Computed values

low-density a-InGaZnO4 (ρ = 5.53 g/cm³), O atom (bonded to 2 Ga and 1 Zn at 1.83 to 2.02 Å), pristine, quenched model 3 by HSE06 on r2SCAN geometries (remark: such values missed their lab check; a learned potential made the glass) -> quadrupole coupling C_Q of ¹⁷O 3.89 MHz